DFT results

DFT (LDA) predicts that Li2ClI in R-3m (-3.6% biaxial strain in the (10-10) plane, other dimensions held) has a lowest ω_opt(Γ) (< 0 if imaginary) of 92.96 cm⁻¹ and a ⟨ε_∞⟩ of 4.120.
DFT (LDA) gives AsBiIn3P in Imm2, No. 44 a lowest ω_opt(Γ) (< 0 if imaginary) of 31.40 cm⁻¹.
DFT (r2SCAN) gives NaLuSe2 in R-3m (on the lattice of NaLuS2) a lowest ω_opt(Γ) (< 0 if imaginary) of 133.1 cm⁻¹.
DFT (PBE) gives O8SiTiZr2 in Cmm2, No. 35 a lowest ω_opt(Γ) (< 0 if imaginary) of -75.12 cm⁻¹, a ⟨ε_∞⟩ of 5.464 and a long-wavelength refractive index n_∞ averaged over polarisation directions of 2.338.
MACE-MPA-0 (machine-learned potential) predicts that AgAuPd2Sb2 in P3m1, No. 156 has a lowest ω_opt(Γ) (< 0 if imaginary) of 45.10 cm⁻¹.
DFT (PBE) predicts that CaPbTe2 in P4/mmm, No. 123 (+1.6% biaxial strain in the (001) plane) has a lowest ω_opt(Γ) (< 0 if imaginary) of 16.84 cm⁻¹.
PET-OMat-S (machine-learned potential) gives InGaAs2 in P3m1 (-2% biaxial strain in the (10-10) plane) a lowest ω_opt(Γ) (< 0 if imaginary) of 39.44 cm⁻¹.
MACE-MPA-0 (machine-learned potential) predicts that CrMoN2 in Pmm2, No. 25 has a lowest ω_opt(Γ) (< 0 if imaginary) of 169.9 cm⁻¹.